According to r2SCAN molecular dynamics, the recoil ejection of Hf from the surface of monoclinic HfO2(001) after fluorination, with 7.6 bridging F per nm² (kick 25° from the outward normal at a random open azimuth to the Hf atom, which has 4 Hf-O and 2 Hf-F bonds to the surface and lies 1.13 Å below the highest atom, 1.06 nm² cell at 0 K, one trajectory after a recoil of 30.67 eV, the departing fragment being the kicked atoms with any ligands that hung on them, less any that have broken away) (remark: may be off, as the trajectory didn't conserve energy well) has a force pulling the departing fragment back (at 288.87 fs) of 0.11 eV/Å, a force pulling the departing fragment back (at 322.61 fs) of 0.76 eV/Å and a force pulling the departing fragment back (at 375.05 fs) of 8.10 eV/Å.
At the r2SCAN molecular dynamics level, the recoil ejection of HCl from the surface of α-quartz SiO2(0001), initially bare and closed by siloxane bridges, with 7.0 HCl per nm² added (kick along the outward normal to the group HCl as a whole, which has no covalent bonds to the surface and whose Cl is outermost, 1.44 nm² cell at 0 K, one trajectory after a recoil of 0.1972 eV, the departing fragment being the kicked atoms with any ligands that hung on them, less any that have broken away) (remark: may be off, as the trajectory didn't conserve energy well) shows a force pulling the departing fragment back (at 49.3 fs) of 0.03 eV/Å, a force pulling the departing fragment back (at 100.3 fs) of 0.07 eV/Å, a force pulling the departing fragment back (at 157.3 fs) of 0.09 eV/Å, a force pulling the departing fragment back (at 226.3 fs) of 0.09 eV/Å, a force pulling the departing fragment back (at 314.8 fs) of 0.00 eV/Å and a force pulling the departing fragment back (at 403.3 fs) of -0.06 eV/Å.